DFT results

Task: estimate the rev-vdW-DF2 result for SSe (P1) ((001) biaxial strain, ε = +1%) (remark: doubtful: it relaxed to a cell whose proportions differ from the given one's by over 8%).
Answer: calculated lowest direct bandgap 1.326 eV

Task: estimate the MACE-MPA-0 (machine-learned potential) result for Au₂GaMn (Fm3̄m).
Answer: lowest zone-center optical phonon frequency (negative if imaginary) 76.05 cm⁻¹

Q: What does GGA-PBEsol give for Fe₂RuSc₃Si₃ (Amm2) ((001) biaxial strain, ε = -3.6%)?
A: The net magnetic moment μ is 0.04 μB per atom.

Task: estimate the r²SCAN result for Be4CdTe5 (I-4m2).
Answer: threshold energy for strong absorption (10 per micrometer) 3.124 eV, reflectance at 589 nm 23.93 %, real refractive index (589 nm) 2.915, Im(ñ) at 589 nm 0.000, real refractive index (193 nm) 1.722 and Im(ñ) at 193 nm 2.904